Cd2Mg2S3Se [R3m, rhombohedral], neutral V_Se defect, 32-atom simulation cell; DD-RSH-CAM; theoretical width of the largest electronic gap close to EF 2.524 eV; theoretical E_gap (HOMO-LUMO) 2.524 eV
InSbSe2 [R-3m, rhombohedral], P_Se defect, substituted fraction x = 1/14; HSE06 (remark: doubtful: it includes the strain energy of another functional's geometry); ΔE_sub 0.85 eV
Zn2TlCsSb2 [P-3m1, trigonal]; PBEsol; elastic stiffness constant C33 30.94 GPa; elastic stiffness constant C44 14.36 GPa; polycrystalline Poisson's ratio ν (Hill average) 0.264; isotropic aggregate VP 2.915 km/s; polycrystalline shear wave velocity 1.651 km/s; Debye temperature from elastic constants 173.5 K
Zn2Cd4Se5Te [P3m1, trigonal], neutral Cd_Zn defect (next to 4 Se), 36-atom supercell, elemental reference states; PBEsol; formation energy -0.03 eV
HfBaAs2(11-20) surface [R-3m, rhombohedral], 8.0 Å thick film; r²SCAN; VBM depth below vacuum 3.47 eV
CaSr2O3(10-10) surface [P-3m1, trigonal], 12.3 Å thick film; optB86b-vdW; VBM depth below vacuum 3.30 eV
CdTlN3O6 [R3], Se substituting for O (site 1 of 2), 8.33% Se; HSE06; lattice parameter c 9.474 Å; average distance from the dopant atom to the nearest neighboring atom 1.844 Å; relative change in volume per atom 9.187 %
Ti2PBi [P63/mmc]; EV93; theoretical VBM–CBM gap 0.00 eV